DFT results

Within DFT-r2SCAN, Nb2Pd [I4/mcm] (-0.8% biaxial strain in the (001) plane) is found to have an out-of-plane strain ε_⊥ for the (001) orientation of 0.599 %.
Within DFT-r2SCAN, Co2B [I4/mcm] (+1.6% biaxial strain in the (001) plane) is found to have an out-of-plane strain ε_⊥ for the (001) orientation of -1.593 %.
VNi6Bi [P4/mmm] (-2% biaxial strain in the (001) plane) was studied in DFT-r2SCAN, where its out-of-plane strain ε_⊥ for the (001) orientation equals 2.435 %.
BeS [P42/mnm] (+1.5% biaxial strain in the (001) plane) was studied in DFT-r2SCAN, where its out-of-plane strain ε_⊥ for the (001) orientation equals -0.741 %.
Al3Cu3NbTa [No. 99] (biaxially strained by +1.5% in the (001) plane) was studied in DFT-r2SCAN, where its out-of-plane strain ε_⊥ for the (001) orientation equals -1.640 %.
Within DFT-r2SCAN, InCuSiS4 [No. 82] (biaxially strained by -1% in the (001) plane) is found to have an out-of-plane strain ε_⊥ for the (001) orientation of 1.208 %.
Within DFT-r2SCAN, CoNi2 [I4/mmm] (+1% biaxial strain in the (001) plane) is found to have an out-of-plane strain ε_⊥ for the (001) orientation of -1.053 %.
Ga2AuLa3 [No. 123] (biaxially strained by -2.25% in the (001) plane) was studied in DFT-r2SCAN, where its out-of-plane strain ε_⊥ for the (001) orientation equals 2.843 %.
Within DFT-r2SCAN, mercury telluride [No. 136] (biaxially strained by +1.5% in the (001) plane) is found to have an out-of-plane strain ε_⊥ for the (001) orientation of -1.294 %.
Within DFT-r2SCAN, Al2GaInN4 [No. 82] (biaxially strained by +1.5% in the (001) plane) is found to have an out-of-plane strain ε_⊥ for the (001) orientation of -1.771 %.
Within DFT-r2SCAN, CaMgZn2Al [I-4m2] (+0.75% biaxial strain in the (001) plane) is found to have an out-of-plane strain ε_⊥ for the (001) orientation of -0.796 %.
Within DFT-r2SCAN, In3BN2P2 [No. 115] (biaxially strained by +1.5% in the (001) plane) is found to have an out-of-plane strain ε_⊥ for the (001) orientation of -1.463 %.
Within DFT-r2SCAN, InSnF5 [Immm] (+1.5% biaxial strain in the (001) plane) is found to have an out-of-plane strain ε_⊥ for the (001) orientation of -0.369 %.
ditantalum silicide [No. 140] (biaxially strained by +1.5% in the (001) plane) was studied in DFT-r2SCAN, where its out-of-plane strain ε_⊥ for the (001) orientation equals -1.076 %.
Within DFT-PBEsol, cadmium diarsenide [No. 98] (biaxially strained by -2% in the (001) plane) is found to have an out-of-plane strain ε_⊥ for the (001) orientation of 1.712 %.
ZnCdMg2O4 [No. 121] (biaxially strained by +1.6% in the (001) plane) was studied in DFT-r2SCAN, where its out-of-plane strain ε_⊥ for the (001) orientation equals -2.693 %.
InV2 [No. 139] (biaxially strained by -3% in the (001) plane) was studied in DFT-r2SCAN, where its out-of-plane strain ε_⊥ for the (001) orientation equals 2.821 %.
Within DFT-r2SCAN, Rb2CdF4 [I4/mmm] (+0.8% biaxial strain in the (001) plane) is found to have an out-of-plane strain ε_⊥ for the (001) orientation of -0.534 %.
Within DFT-r2SCAN, Ni2PdHfGe2 [No. 99] (biaxially strained by +3% in the (001) plane) is found to have an out-of-plane strain ε_⊥ for the (001) orientation of -3.518 %.
CsRbOsO2F4 [Cm] (+1.5% biaxial strain in the (001) plane) was studied in DFT-r2SCAN, where its out-of-plane strain ε_⊥ for the (001) orientation equals -1.392 %.
CuRu4Nb3 [No. 139] (biaxially strained by -3.6% in the (001) plane) was studied in DFT-r2SCAN, where its out-of-plane strain ε_⊥ for the (001) orientation equals 4.186 %.
AgCd2Fe [No. 123] (biaxially strained by +3% in the (001) plane) was studied in DFT-PBEsol, where its out-of-plane strain ε_⊥ for the (001) orientation equals -4.697 %.
Sr2GeO4 [I4/mmm] (-1% biaxial strain in the (001) plane) was studied in DFT-r2SCAN, where its out-of-plane strain ε_⊥ for the (001) orientation equals 0.700 %.
Within DFT-r2SCAN, SnGaKS4 [No. 82] (biaxially strained by +0.75% in the (001) plane) is found to have an out-of-plane strain ε_⊥ for the (001) orientation of -0.819 %.